DFT results

At the LDA level, polar orthorhombic (Pca21) HfO2 with Gd on 12.5% of the cation sites and compensating vacancies on 3.12% of the O sites ((001) film at +2% biaxial strain, one quasi-random Hf28Gd4O62 cell, uniform polarization reversal with oxygen crossing the cation planes, through Pbcm) (remark: not checked against measurements) shows an energy barrier to polarisation reversal, ΔE_b of 174.1 meV per formula unit, an energy difference between the reversed and initial states at fixed dopant positions of 24.5 meV per formula unit and a c-axis spontaneous polarization, half the polarization change on switching of 68.7 μC cm⁻². According to HSE06 on r2SCAN+rVV10 geometries, wurtzite-structure ZnO with 25% of its cation sites occupied by Ca ((0001) layer under equibiaxial strain of -1%, one Zn36Ca12O48 special quasi-random cell, domain-wall-free polarity inversion through the h-BN-like layered structure) (remark: not checked against measurements) has an energy barrier to polarisation reversal, ΔE_b of 268.0 meV per formula unit. At the r2SCAN+rVV10 level, polar orthorhombic (Pca21) Hf0.5Zr0.5O2 with Ca on 3.12% of the cation sites and Ta on 6.25% of the cation sites (stress-free, one quasi-random Zr15Hf14Ta2CaO64 cell, lowest unconstrained path found for polarization reversal in 32 formula units) (remark: not checked against measurements) shows an energy barrier to polarisation reversal, ΔE_b of 51.1 meV per formula unit. At the LDA level, wurtzite-structure BeO with 4.17% of its cation sites occupied by Zn (zero pressure, single Be46Zn2O48 SQS realization, lowest switching path found with all atoms free to move independently, 48 f.u.) (remark: not checked against measurements) shows an energy barrier to polarisation reversal, ΔE_b of 60.2 meV per formula unit.